Formula & System & Theory & Remark & Result \\
\hline
Mg on Hf's site in a stack of amorphous HfO2 between TiN(001) electrodes with 5.2 more O per nm² & 3.1 Å from the electrode's outer plane at interface 1, in the amorphous HfO2, at a site bonded to 1 N + 7 O, 8.6×10¹³ per cm² & LAK & one site in one model; includes a wider rearrangement of the stack; not checked against measurements & formation energy at the electrode's Fermi level (against hcp Mg and hcp Hf) 2.63 eV \\
an O vacancy in a stack of orthorhombic Hf0.5Zr0.5O2 between TiN(111) electrodes & 6.8 Å from the electrode's outer plane at interface 1, in the orthorhombic Hf0.5Zr0.5O2, at a site bonded to 1 Hf + 2 Zr, 6.3×10¹³ per cm² & LAK & one site in one model; far spins add noise; not checked against measurements & E$_{f}$ at the electrode's E$_{F}$ (O$_{2}$ molecule reference) 6.50 eV; reaction energy for O scavenging from this site by the electrode, interstitial incorporation in its interior (negative = exothermic) 8.01 eV; E$_{scav}$(O), this site → pre-existing V_N in the electrode (negative = exothermic) 1.74 eV; energy change on moving this site's O atom to the closer interface (negative if energetically favorable) 0.67 eV \\
Hf site occupied by Al in a stack of amorphous HfO$_{2}$ between two TaN(001) contacts with an extra 4.8 O per nm² & N = 8.0×10¹³ cm⁻², 2.7 Å from the electrode's outermost plane at interface 1, site with 1 N and 6 O bonds & DFT-HSE06 & one site in one model; includes a wider rearrangement of the stack; a hybrid's energy for a metal is a doubtful reference; not checked against measurements & ΔE$_{f}$ at the electrode E$_{F}$, fcc Al and hcp Hf as chemical-potential references 1.91 eV \\
oxygen vacancy in a TiN(001)/a-ZrO$_{2}$/TiN(001) electrode stack & interface 1, a-ZrO$_{2}$ side, 6.0 Å from the electrode's surface plane, site bonded to 3 Zr, 8.6×10¹³ /cm² & LAK & one site in one model; only metastable here; includes a wider rearrangement of the stack; a lone defect's would differ; not checked against measurements & E$_{f}$ at the electrode's E$_{F}$ (O$_{2}$ molecule reference) 5.13 eV; reaction energy for O scavenging from this site by the electrode, interstitial incorporation in its interior (negative = exothermic) 7.08 eV; E$_{scav}$(O), this site → pre-existing V_N in the electrode (negative = exothermic) 0.63 eV \\